At the DFT (PBEsol) level, orthorhombic NiSbAs (Pmn2_1) shows a volume of 18 Å³/atom. At the r2SCAN meta-GGA level, Ta2AgPd3Cu2 (I4/mmm) shows a volume of 15 Å³/atom. At the r2SCAN meta-GGA level, orthorhombic SnCdRb2 (Cmcm) shows a volume of 42 Å³/atom. According to MS0, tetragonal InY4Se3 (I4/mmm) has a volume of 26 Å³/atom. At the r2SCAN meta-GGA level, orthorhombic Sc4C2SSe (Amm2) shows a volume of 16 Å³/atom. At the HSE06 hybrid DFT level, orthorhombic GaCsBr4 (Pnma) shows a volume of 41 Å³/atom. According to r2SCAN meta-GGA, monoclinic Hg3Cd2SeTe4 (C2) has a volume of 34 Å³/atom. At the PET-OMat-S (machine-learned potential) level, Ba2IrCu (R3m) shows a volume of 36 Å³/atom.